Calculated properties

Ge₂SiN₄ in Pm, No. 6, +2% uniaxial strain along [010] by HSE06 hybrid DFT -> calculated band gap 4.52 eV
Hf3ZrO8 in P-42m by DFT-LDA (remark: doubtful) -> hole effective mass mh* harmonically averaged over directions 1.440 m_0
SnSi₂Ge₃ in Imm2, No. 44, +0.5% uniaxial strain along [001] by optB88-vdW -> E(ε) − E(0) 0.163 meV per atom, uniaxial stress (+ tensile, − compressive) 0.408 GPa
InYAl2N4 in Pmm2 by DFT (PBE) -> theoretical density 5.004 g/cm3, average distance from each atom to its closest neighbor 1.991 angstrom, a-axis lattice constant 3.495 angstrom, length of lattice vector b 4.687 angstrom, cell length c 6.356 angstrom, avg. NN distance at the Y site (3 neighbors) 2.243 angstrom
SnSi₅C₄Ge₂ in P3m1, No. 156 by DFT (PBE) -> calculated band gap 0.00 eV
Ru₂FeNiSi₈ in R3m, No. 160 by vdW-DF-cx -> calculated band gap 0.00 eV
FeCoPtNi in Pmmm, +1.6% uniaxial strain along [001] by rSCAN (remark: doubtful) -> average vF 4.537 10⁵ m/s
CsNbWO6 in Imma, +3% biaxial strain in the (100) plane by r2SCAN meta-GGA -> electron effective mass m* 0.82 m_0